Computed values

We ran r²SCAN on He bound to the Al vacancy in trigonal Ni<sub>2</sub>Al<sub>3</sub> in P-3m1 (lowest-energy Al site) (remark: not checked against measurements; a lower form may have been missed; includes the vacancy's move to another kind of site) and found that its log10 of the vacancies per host atom needed to trap half of the He (100 °C) is -3.5, its log10 of the vacancies per host atom needed to trap half of the He (400 °C) is -2.7 and its log10 of the vacancies per host atom needed to trap half of the He (800 °C) is -2.3.
We ran HSE06 on r2SCAN geometries on an In atom (bonded to 6 O; 3.72 Å from the defect) at interstitial H (charge -1; as H on metal; nearest metals In at 1.7 Å, In at 1.8 Å, In at 2.7 Å, Zn at 3.4 Å and Zn at 3.6 Å) in indium zinc oxide (amorphous, 5 In per 1 Zn) (remark: such values missed their lab check, which had only other elements; a learned potential made the glass; usually not the lowest form at this charge) and found that its quadrupole coupling C_Q of ¹¹⁵In is -182 MHz.
We ran LAK on r2SCAN geometries on a Ga atom (with a share of the trapped electrons; neighbours O at 1.83, 1.90 and 1.91 Å; nearest metal Ga at 2.43 Å; 1.72 Å from the defect) at an O vacancy (charge 0; the missing O was bonded to 2 Ga and 1 Zn; nearest metals Ga at 1.2 Å, Ga at 1.7 Å, Zn at 2.7 Å, Ga at 3.1 Å and Zn at 3.3 Å) in gallium zinc oxide (amorphous, 1 Ga per 1 Zn) (remark: such values missed their lab check; a learned potential made the glass) and found that its quadrupole coupling C_Q of ⁷¹Ga is 18.3 MHz and its field-gradient asymmetry η is 0.69.
We ran HSE on Nb<sub>Zr</sub> in m-ZrO<sub>2</sub> (N↑ − N↓ equivalent to 1 μB at q = 0 and 2 μB at q = -1) and found that its mass-weighted displacement ΔQ between the charge states (0/-1) is 1.37 amu^½ Å and its largest displacement of an atom between the charge states (0/-1) is 0.13 Å.
When the reaction CHC(O)CHCC* + O* → CCCHC(C)O* + OH* on Rh(100) is calculated with rev-vdW-DF2, the C-H distance in the transition state (breaking bond) is 1.32 Å, the H-O distance in the transition state (forming bond) is 1.28 Å, the magnitude of the transition state's imaginary frequency (rigid slab) is 1405 cm-1, the net Bader charge on the adsorbate in the transition state is -1.33 e and the zero-point correction to the forward barrier is -0.12 eV.
When cyclo[CCHCHCHCH] adsorbed on Si-terminated MnP-type RhSi(011) (axes b < a < c) precovered with 12.6 Si per nm² (1.58 nm² cell) is calculated with rev-vdW-DF2 (remark: this method missed its lab check on clean surfaces; the surface itself rearranges; the search may have missed a lower arrangement of the layer), the formation energy (against CH4(g) and H2(g)) is 5.34 eV and the change in adsorption energy from the clean surface (positive if weaker) is -0.23 eV.
We ran r²SCAN on Ar diffusing interstitially in orthorhombic ZrSi<sub>2</sub> in Cmcm (kick-out ground state Ar_Si, highest-energy saddle point along [100], nearest neighbours of Ar: 3 Zr, 8 Si, Si host atoms displaced from lattice positions) and found that its Bader charge of Ar is -0.22 e and its Bader volume of Ar is 16.6 Å³.
We ran binary-encounter-Bethe (BEB) theory on G0W0 levels//ωB97X-D3(BJ) on gaseous ScF (name: scandium monofluoride) (remark: not checked against measurements; spin-contaminated) and found that its peak total electron-impact ionization cross section is 5.99 Å² and its electron energy at the peak of the ionization cross section is 70 eV.
When one H atom on free-standing monolayer 1H-MoS<sub>2</sub> with a double S vacancy spanning both faces at minimum separation is calculated with r2SCAN+rVV10 (remark: r2SCAN+rVV10 missed the one such barrier measured; only between two bound sites, not for getting free; leaving the opening costs more), the barrier to pass through the sheet from where it lands is 0.35 eV.
We ran PBEsol on HSE06 geometries on interstitial H next to interstitial H in ZrSiO4 in I41/amd (charge -1, spin 1/2, about C1 symmetry, nucleus: H with 1 H at 0.74 Å and 2 Zr at 2.31 to 2.46 Å, part of the defect, 2.31 Å from the atom with the most spin) (remark: this charge is never the stable one) and found that its isotropic ¹H hyperfine coupling a is 3.61 MHz, its axial ¹H hyperfine coupling b (A∥ = a + 2b) is 7.11 MHz and its net spin on the atom (in its Voronoi cell) is 0.059 electrons.
We ran DD-PBE0 on HSE06 geometries on the (Ca<sub>Hf</sub> + Nb<sub>Hf</sub>) complex in monoclinic HfO<sub>2</sub> in P2<sub>1</sub>/c (charge 0, spin 1/2, about C1 symmetry, nucleus: Nb with 7 O at 1.86 to 2.32 Å, part of the defect, 3.73 Å from the atom with the most spin) (remark: not checked against measurements; this charge is never the stable one) and found that its quadrupole coupling eQVzz/h of ⁹³Nb is -73.8 MHz.
When the (3 3 5) face of cubic TiN in Fm-3m (unreconstructed Ti-ended (111) vicinal, 2nd-lowest-energy edge termination (PBEsol, midway μ), minimum coordination 3 on Ti, off-stoichiometry of +0.33 N per step period relative to bulk and terraces) is calculated with GGA-PBEsol (remark: not checked against measurements), the surface energy (chemical potentials midway between the pure elements' limits) is 3.54 J/m².
We ran ωB97M-V//ωB97X-D3(BJ) on the gas-phase fragmentation [Ru(PF<sub>3</sub>)<sub>5</sub>]⁺ → [Ru(PF<sub>3</sub>)<sub>4</sub>]⁺ + PF<sub>3</sub> (remark: not checked against measurements) and found that its dissociation energy at 0 K is 1.46 eV.
When an O atom (bonded to 1 Ga and 3 Zn; 2.76 Å from the defect) at an O vacancy with one H 2.4 Å away (charge -1; as H on metal; the missing O was bonded to 4 Zn; the metals nearest to the vacant site are Zn at 1.6 Å, Zn at 1.6 Å, Zn at 1.8 Å, Zn at 2.3 Å and Zn at 3.2 Å) in gallium zinc oxide (amorphous, 1 Ga per 5 Zn) is calculated with r²SCAN (remark: not checked against measurements; a learned potential made the glass; the structure isn't a minimum in HSE06; it may ionize in a larger cell; metals trap two of the electrons, and in HSE06 such forms are almost never as stable as charge +1; without the cell's charged background, about 0.2 eV higher per unit of positive charge; with the core hole its sign may differ), the initial-state O 1s binding-energy shift (relative to its element's mean in the defect-free film) is -0.13 eV and the initial-state O 1s binding-energy shift (relative to the same atom without the defect) is -0.35 eV.
We ran collision-limit rate theory on CCSD(T)//ωB97X-D3(BJ) on the gas-phase ligand-exchange reaction NiHCl + BH<sub>3</sub> → NiH<sub>2</sub> + BH<sub>2</sub>Cl (remark: not checked against measurements; no saddle was found, and the real rate may be far lower; a large T1 diagnostic; a ground state's spin is unsure; the pair may be trapped as a complex) and found that its log10 of an upper bound on the rate constant in cm³ molecule⁻¹ s⁻¹ (100 °C, high-pressure limit) is -17.3, its log10 of an upper bound on the rate constant in cm³ molecule⁻¹ s⁻¹ (200 °C, high-pressure limit) is -15.6, its log10 of an upper bound on the rate constant in cm³ molecule⁻¹ s⁻¹ (300 °C, high-pressure limit) is -14.4 and its log10 of an upper bound on the rate constant in cm³ molecule⁻¹ s⁻¹ (400 °C, high-pressure limit) is -13.6.
We ran HSE06 + one-dimensional multiphonon theory on the (Si<sub>Hf</sub> + Vac<sub>O</sub>) complex in HfZrO<sub>4</sub> in Pc (O position, neighbour shell 2 Hf + 1 Zr averaging 2.11 Å, spin moment 1 μB at q = +1, 0 μB at q = 0, metastable at q = +1) (remark: it has rearranged away from the named sites; one charge is never the lowest (negative U); other routes probably dominate; depends on where the coupling is taken; such values missed their lab check badly, and real capture can be far faster) and found that its direct multiphonon capture cross-section at 300 K (electron capture at charge +1) is 1.9e-17 cm², its direct multiphonon capture cross-section at 150 K (electron capture at charge +1) is 3.6e-18 cm², its direct multiphonon capture cross-section at 450 K (electron capture at charge +1) is 8.8e-17 cm², its direct multiphonon capture coefficient at 300 K (electron capture at charge +1) is 1.6e-10 cm³/s and its activation energy of the capture cross-section near 300 K (electron capture at charge +1) is 0.09 eV.
When the band of the C-H stretch of CH bonded to two C and Ru (the lower in wavenumber of 2 such; one mode per cell) at the reacting site after the step Ru(EtCp)2 → C14H17Ru* + H* (Ru(EtCp)2 dissociates at a C-H bond of an ethyl's CH3) on iridium(111) carrying a quarter monolayer of oxygen in fcc hollows, (2×2) (1.0 nm² surface cell) is calculated with rev-vdW-DF2 (remark: not checked against measurements; the product may have lower forms), the infrared intensity (per cell, field normal to the surface) is 0.9 km/mol.
When an In atom (bonded to 6 O at 2.06 to 2.46 Å) in a-InGaZnO (In:Ga:Zn = 3:1:1) (melt-quench model no. 6, without defects) is calculated with r2SCAN with semicore states (remark: such values missed their lab check, which had only other elements; a learned potential made the glass), the quadrupole coupling C_Q of ¹¹⁵In is -279 MHz.
We ran r²SCAN on O interstitial close to the Si(001)/HfSiO<sub>4</sub> interface (0.8 Å into the amorphous HfSiO4 from interface 2, the lower (001) face of Si against HfSiO4, bonded to 2 Hf at charge 0, bonded to 1 Hf + 1 Si at charge -2) (remark: one site in one model; includes a wider rearrangement of the stack; the defect moves or rebonds away from this site; its depth differs with its charge; the same calculation in HSE06 missed its lab check) and found that its transition level above valence band of Si (0/-2) is 0.20 eV.
When Re_4/α-cristobalite SiO<sub>2</sub>(101) with 4.9 single Si–OH groups per nm² (most favorable stacked or standing-up configuration) is calculated with r2SCAN+rVV10 (remark: may include a change of the surface itself), the shortest Re-Re distance within the cluster is 2.26 Å, the shortest distance to a surface H atom is 2.32 Å, the net Bader charge on the cluster is 0.25 e, the net Hirshfeld spin moment on the cluster is 1.9 μB and the adhesion energy against the free cluster frozen in this shape (positive if bound) is 2.36 eV.
We ran r²SCAN on a Zn atom (bonded to 4 O; 2.55 Å from the defect) at interstitial H (charge +1; as a hydroxyl; nearest metals Zn at 2.3 Å, Zn at 2.4 Å, Ga at 2.5 Å, Zn at 2.5 Å and Zn at 2.5 Å) in gallium zinc oxide (amorphous, 1 Ga per 2 Zn) (remark: such values missed their lab check; a learned potential made the glass; the sign means little, as η is near 1) and found that its quadrupole coupling C_Q of ⁶⁷Zn is 15.5 MHz and its field-gradient asymmetry η is 0.93.
We ran r²SCAN on an O atom (neighbours Ga at 1.80 Å (which has 4 O), Ga at 1.85 Å (4 O), Zn at 2.11 Å (4 O); 2.68 Å from the defect) at an O vacancy holding one H (charge -1; as H on metal; the missing O was bonded to 2 Ga and 1 Zn; nearest metals Ga at 1.4 Å, Ga at 2.1 Å, Zn at 2.6 Å, Ga at 2.9 Å and Ga at 3.1 Å) in a-InGaZnO (In:Ga:Zn = 1:2:1) (remark: such values missed their lab check; a learned potential made the glass; it may ionize in a larger cell; metals trap two of the electrons, and in HSE06 such forms are almost never as stable as charge +1) and found that its quadrupole coupling C_Q of ¹⁷O is 5.75 MHz and its field-gradient asymmetry η is 0.37.
When the breaking of the Si-N bond by F⁻(aq) in silicon nitride modeled as the cluster Si(OH)<sub>3</sub>-NHSiH<sub>3</sub> (explicit solvation by 2 further H2O, 1 mol dm⁻³ etchant, associative mechanism as an alternative to the lowest route found) is calculated with LC-ωPBE-D3(BJ)/SMD//B3LYP-D4 (remark: this method missed its lab check; ωB97M-V's Si-N barriers are far below those from measured etch rates), the Gibbs energy barrier at 25 °C (largest rise from the reactants or any minimum reached first) is 58.3 kJ/mol.
We ran rev-vdW-DF2 on the band of the bend of SiH bonded to three Si (8 modes per cell) beside the reacting site before the step SnCl4(g) → SnCl3* + Cl* (at two bonded surface atoms (bare Si and bare Si)) on otherwise H-covered Si(110) (1.3 nm² cell) (remark: not checked against measurements) and found that its infrared intensity (per cell, field normal to the surface) is 4.8 km/mol.
We ran r2SCAN ΔSCF on HSE06 geometries on an O atom (bonded to 1 H at 0.97 Å, 1 Ga at 1.98 Å, 1 Zn at 2.22 Å and 1 In at 2.24 Å; bonded to the added H; 3.1 Å into the amorphous InGaZnO4 from the interface) at Mg on Ga's site with added H (charge 0; 3.3 Å into the amorphous InGaZnO4 from the interface) in a stack of amorphous SiO2 on amorphous InGaZnO4 (model 2) (remark: atoms' shifts narrowly missed their lab check; one small model of the interface) and found that its core-level O 1s binding-energy shift (relative to the mean line inside the amorphous InGaZnO4 without the defect) is 1.72 eV.
We ran HSE on the (Al<sub>La</sub> + N<sub>O</sub>) complex in hexagonal La<sub>2</sub>O<sub>3</sub> (charge +2, spin 1/2, on the O site with 4 La at a mean 2.39 Å, about C1 symmetry, nucleus: La with 7 O at 2.32 to 2.78 Å, 3.54 Å from the atom with the most spin) (remark: the isotropic part lacks core polarization) and found that its principal ¹³⁹La hyperfine value (smallest in size) is 5.97 MHz, its principal ¹³⁹La hyperfine value (middle in size) is 6.22 MHz and its principal ¹³⁹La hyperfine value (largest in size) is 17.0 MHz.
When a neutral S atom on Si's site in biaxially strained H-passivated Si(001)-2×1 (ε = −3.0%) (cell area 2.22 nm²) is calculated with r2SCAN+rVV10 (remark: a carrier lies partly on the slab's underside; its k-points omit Γ, so the gap may be too wide), the highest occupied level of the slab (with S in the fourth atomic layer (under a dimer row), relative to vacuum) is -3.83 eV, the lowest unoccupied level of the slab (with S in the fourth atomic layer (under a dimer row), relative to vacuum) is -3.62 eV, the highest occupied level of the slab (with S in the sixth atomic layer, relative to vacuum) is -3.96 eV and the lowest unoccupied level of the slab (with S in the sixth atomic layer, relative to vacuum) is -3.73 eV.
When the (Bi<sub>Ge</sub> + P<sub>Ge</sub>) complex in diamond-cubic Ge (most stable geometry for each charge state) is calculated with HSE (remark: the pair may not be bound), the change in formation energy at a hydrostatic volume change of -1.5% (charge +2, Fermi level at the valence band top) is 102 meV, the change in formation energy at a hydrostatic volume change of +1.5% (charge +2, Fermi level at the valence band top) is -98 meV, the change in formation energy at -2% biaxial strain in the (001) plane in the most favourable orientation (charge +2, Fermi level at the valence band top) is 372 meV, the change in formation energy at +2% biaxial strain in the (001) plane in the most favourable orientation (charge +2, Fermi level at the valence band top) is 178 meV, the change in formation energy at -1% strain under uniaxial stress along [110] in the most favourable orientation (charge +2, Fermi level at the valence band top) is 178 meV and the change in formation energy at +1% strain under uniaxial stress along [110] in the most favourable orientation (charge +2, Fermi level at the valence band top) is 44 meV.
When vanadium replacing B in cubic BN is calculated with r2SCAN with HSE06 band edges (remark: this method missed its lab check), the highest stable charge is 2 e and the lowest stable charge is -1 e.
We ran harmonic transition-state theory on optB88-vdW//rev-vdW-DF2 on the reaction MoCp(CO)(NO)* → MoCp(NO)* + CO* on Mo(111) (remark: the same calculation in rev-vdW-DF2 missed its lab check on barriers; further bonds break past the saddle) and found that its log10 of the backward rate constant in s⁻¹ (300 °C, per site at unit coverages) is 12.1.
We ran r²SCAN on the (Vac<sub>P</sub> + H<sub>i</sub>) complex in zincblende InP in F-43m (trigonal C_3v center, charge q = +2) and found that its bond length H-In (at the defect, 64-site cell, one k-point) is 1.823 Å and its net spin moment is 0 μB.
We ran r²SCAN on an O atom (bonded to 2 In and 1 Ga; 2.29 Å from the defect) at interstitial H (charge +1; as a hydroxyl; nearest metals In at 2.4 Å, In at 2.4 Å, In at 2.7 Å, Ga at 2.7 Å and Ga at 2.9 Å) in indium gallium oxide (amorphous, 2 In per 1 Ga) (remark: not checked against measurements; a learned potential made the glass; without the cell's charged background, about 0.2 eV higher per unit of positive charge; with the core hole its sign may differ) and found that its initial-state O 1s binding-energy shift (relative to its element's mean in the defect-free film) is -0.44 eV and its initial-state O 1s binding-energy shift (relative to the same atom without the defect) is -0.10 eV.